First-principles data

DFT-r2SCAN predicts that a B(Mg)-B(Mg) pair in rock salt MgO (charge 0, C2 symmetry, local vibrational mode: the 2nd highest of 6, shared by the defect's B and B) (remark: the structure may be metastable in r2SCAN) has an angle of the mode eigenvector to a ⟨100⟩ axis at the second of the defect's two boron atoms of 19 °.